Computed values

1. KCd2MoF8 [P2/m, no. 10]: r2SCAN+U shifted to the HSE06 gap 589 nm refractive index along an indicatrix axis inclined at 22° to a 1.55, refractive index at 589 nm at 23° to the c axis 1.57, refractive index along the b axis at 589 nm 1.59
2. C22H28CoN2O10 [P-1, no. 2]: r2SCAN+rVV10 c-axis electron effective mass 3.5 mₑ, effective mass of electrons at an angle of 15° to the crystallographic b axis 14 mₑ
3. FrAgMgS2 [Cmme, no. 67]: r2SCAN+SOC spin splitting of the valence band 0.00 meV, valence-band spin-splitting constant 0.00 eV Å, magnitude of the conduction-band spin splitting 0.00 meV, conduction-band spin-splitting coefficient α 0.00 eV Å
4. CaLa3Se4 [Pm-3m, no. 221]: r2SCAN+rVV10 real part of the relative permittivity at 633 nm 0.08, imaginary part of the dielectric function at 633 nm 2.6